gaseous TeH(tBu)⁺, doublet, cation of: (tert-butyl)hydridotellurium | ωB97X-D3(BJ) | Hirshfeld charge on the Te atom: 0.65 e | Hirshfeld charge on the lone H on the central Te: 0.06 e | Hirshfeld charge on the tert-butyl ligand: 0.29 e | Hirshfeld spin population on the Te atom: 0.93 | Hirshfeld spin population on the lone H on the central Te: 0.01 | Hirshfeld spin population on the tert-butyl ligand: 0.06